| crystal | space group | theory | remark | result |
|---|---|---|---|---|
| Sc3Rh2PdSn3 | P-62m | r2SCAN meta-GGA | - | free-carrier plasma energy without interband screening 3.05 eV; lowest principal unscreened plasma frequency 1.83 eV; energy of the lowest-lying plasmon 12.87 eV; percentage of solar radiation absorbed by an opaque slab 47 %; visible light transmission (VLT) through a 10 nm film 23 %; hyperbolic bandwidth 0.41 eV |
| orthorhombic SnCuLaS3 | Pnma, no. 62 | r2SCAN meta-GGA | - | normalized first moment of the occupied Sn 5s projected density of states about the VBM -5.53 eV; 5p orbital population per Sn atom (occupied states) 1.6; 3p orbital population per S atom (occupied states) 4.7; normalized first moment of the occupied S 3p projected density of states about the VBM -3.20 eV |
| triclinic C28H22CuN4O6 | P-1, no. 2 | r2SCAN+rVV10 | - | distance between the nearest hydrogen and carbon atoms 1.08 Å; distance between the nearest carbon and oxygen atoms 1.23 Å; distance between the nearest nitrogen and carbon atoms 1.33 Å; shortest C–C distance 1.37 Å; distance between the nearest copper and oxygen atoms 1.97 Å |
| tetragonal ZnAuRhHf | I-4m2, no. 119 | r2SCAN meta-GGA | - | distance between the nearest hafnium and gold atoms 2.81 Å; distance between the nearest hafnium and rhodium atoms 2.81 Å; distance between the nearest rhodium and zinc atoms 2.81 Å |
| orthorhombic PuBaLiTe3 | Cmcm, no. 63 | r2SCAN+rVV10 | - | ΔE to next VB (same spin) 0.05 eV |
| orthorhombic ScYSi2 | Amm2, no. 38 | r2SCAN meta-GGA | - | colour parameter L* 71; a* coordinate in CIELAB color space 0.00; b* value -3; chroma in the CIE L*a*b* colour space 3 |
| orthorhombic GaPt4Y | Cmcm, no. 63 | r2SCAN meta-GGA | - | 4d orbital population per Y atom (occupied states) 2.0; DOS-weighted average of E − EF over occupied Y 4d states -3.24 eV; 5d orbital population per Pt atom (occupied states) 9.0; DOS-weighted average of E − EF over occupied Pt 5d states -3.30 eV; 4s orbital population per Ga atom (occupied states) 1.2; DOS-weighted average of E − EF over occupied Ga 4s states -7.52 eV |
| orthorhombic ReLu2C2 | Pnma, no. 62 | r2SCAN meta-GGA | - | computed Eg (with SOC) 0.00 eV |
| trigonal Cr2Tl3RbCl9 | P-3m1, no. 164 | r2SCAN+U+rVV10 | - | atomic volume 28.9 Å³/atom |
| ScTi2 | Pmmn | r2SCAN meta-GGA | - | formation energy from the elements 0.08 eV/atom |
| tetragonal GaIr4Sr2Ge3 | P-4m2, no. 115 | r2SCAN meta-GGA | - | 4s orbital population per Ge atom (occupied states) 1.5; DOS-weighted average of E − EF over occupied Ge 4s states -9.46 eV; 4p orbital population per Ge atom (occupied states) 2.9; DOS-weighted average of E − EF over occupied Ge 4p states -4.01 eV |
| Sc4PdPt2 | R-3m | r2SCAN meta-GGA | - | atomic volume 19.5 Å³/atom |
| orthorhombic Ru5FeV6 | Immm, no. 71 | r2SCAN meta-GGA | - | computed VBM–CBM gap 0.00 eV |
| trigonal Hg3O6S | P3121, no. 152 | r2SCAN+rVV10 | - | DOS effective mass md* of the conduction band 0.36 m₀; conduction band effective density of states Nc at 300 K 5.4e+18 cm^-3; E_CB2 − E_CB1 1.40 eV; hole effective mass 2.2 m₀; hole density-of-states effective mass 4.2 m₀; effective DOS Nv (T = 300 K) 2.2e+20 cm^-3 |
| orthorhombic Ga5PtPdCa | Imm2, no. 44 | r2SCAN meta-GGA | - | shear modulus μ 35.4 GPa; Young modulus 93.9 GPa; transverse contraction ratio 0.33; theoretical density 7.92 g/cm^3; B 88.5 GPa; universal anisotropy index A^U 0.26 |
| cubic AlIrRhMg | F-43m, no. 216 | r2SCAN meta-GGA | - | bulk modulus K 190 GPa |
| YScPt2Sb2 | Pm | HSE06 hybrid DFT | - | computed VBM–CBM gap 0.86 eV |
| hexagonal Zn2CuPtBa4 | P-6m2, no. 187 | r2SCAN+rVV10 | metallic, and in good metals electrons carry most of the heat | bulk/shear modulus ratio 3.03; longitudinal wave speed cL 1.97 km s⁻¹; transverse sound velocity 0.94 km s⁻¹; mean sound velocity vm 1.06 km s⁻¹; θ_Debye 95 K; glass limit of κ_lat 0.19 W/mK |
| monoclinic PaCa2Rb3Te6 | C2/m, no. 12 | r2SCAN+rVV10 | - | principal component of the electric field gradient at the calcium site 0.28 ×10²¹ V/m²; EFG asymmetry parameter η at the Ca site 0.40; modulus of the calcium nuclear quadrupole coupling e²Qq/h 0.275 MHz; highest-frequency Ca NQR line 0.058 MHz; principal component of the electric field gradient at the protactinium site 1.98 ×10²¹ V/m²; EFG asymmetry parameter η at the Pa site 0.24 |
| monoclinic BeMg2Br6 | C2/c, no. 15 | HSE06 hybrid DFT | - | computed direct gap Eg^dir 5.59 eV; computed Eg (with SOC) 5.46 eV |
| tetragonal In8MgSr2 | P4/mmm, no. 123 | r2SCAN meta-GGA | - | optical absorption per unit volume of a small spherical particle in water between 400 and 700 nm 12 μm²/μm³; optical absorption per unit volume of a small spherical particle in water between 700 and 1350 nm 2.2 μm²/μm³ |
| tetragonal Rh2YP2 | P4/nmm, no. 129 | r2SCAN meta-GGA | - | 4d orbital population per Y atom (occupied states) 2.2; DOS-weighted average of E − EF over occupied Y 4d states -3.06 eV; 4d orbital population per Rh atom (occupied states) 8.3; DOS-weighted average of E − EF over occupied Rh 4d states -3.62 eV; 3p orbital population per P atom (occupied states) 3.5; DOS-weighted average of E − EF over occupied P 3p states -4.92 eV |
| triclinic MoNdBa2O6 | P-1, no. 2 | r2SCAN+U | - | DOS effective mass md* of the conduction band 1.8 m₀; conduction band effective density of states Nc at 300 K 6.2e+19 cm^-3; E(next same-spin CB) − E(lowest CB) 0.18 eV; hole effective mass 4.4 m₀; hole density-of-states effective mass 6.0 m₀; effective DOS Nv (T = 300 K) 3.7e+20 cm^-3 |
| orthorhombic TiP4O12 | Pbcn, no. 60 | r2SCAN meta-GGA | - | atomic volume 13.9 Å³/atom |